DFT results

At the LAK level, tetragonal V2AgLi3K2O8 (space group No. 81) (remark: doubtful: it includes the strain energy of another functional's geometry) shows a mixing energy relative to KAg2VO4 and KLi2VO4 in the I-42m structure of -1.308 meV atom⁻¹.